(100)-oriented KCsS surface [P4/nmm], thickness t = 15.1 Å; HSEsol; calculated bandgap energy 2.52 eV
Ga8P5As3 [P3m1], neutral V_Ga defect (site 2 of 8), vs. pure elements, 48 atoms/cell; r2SCAN (remark: doubtful); defect formation energy 4.71 eV
PdMg3Ca2 [R-3m]; WC; electronic DOS in a window of about ±0.4 eV centered on the Fermi energy 0.632 states/eV per atom; G_H 22.47 GPa; Young's modulus E in the Hill approximation 57.49 GPa; C11 71.27 GPa; C12 30.02 GPa; C13 26.72 GPa
δ-Al3Ni2 [P-3m1], (11-20) surface, 8.0 Å film; r2SCAN; surface formation energy 1.88 J m⁻²
(101)-oriented Fe2RuZr3 surface [P4/mmm], thickness t = 9.0 Å; r2SCAN; magnetic moment per atom 0.37 Bohr magnetons per atom
InSrB2O6 [R-3], Ge_B defect, 1 in every 8 substituted; HSE06 (remark: doubtful: it includes the strain energy of another functional's geometry); substitution energy E_sub 0.64 eV
RhGe4 [P3121], In_Ge defect (site 1 of 3), 1 in every 24 substituted; HSE06; electronic DOS in a window of about ±0.4 eV centered on the Fermi energy 0.206 states/eV per atom
AlCa2Si [Amm2]; HSE06 (remark: doubtful: it includes the strain energy of another functional's geometry); formation energy per atom -0.43 eV per atom
Ga5InAs5Sb [Pm], neutral V_Ga defect (site 5 of 5), 24-site supercell; HSE06; calculated gap between the highest occupied and lowest unoccupied levels 0.000 eV
(11-20)-oriented CuNi2Co surface [R-3m], thickness t = 4.9 Å; BEEF-vdW; magnetic moment per atom 0.77 Bohr magnetons per atom
Ga3In3Se8 [R-3m], S_Se defect (next to 2 Ga and 2 In), 1 in every 16 substituted; PBEsol; electronic DOS in a window of about ±0.4 eV centered on the Fermi energy 0.268 states/eV per atom
Ga4Pt3Y [P4/mmm], neutral Y_Ga defect, 32-site supercell; PBEsol; electronic DOS in a window of about ±0.4 eV centered on the Fermi energy 0.457 states/eV per atom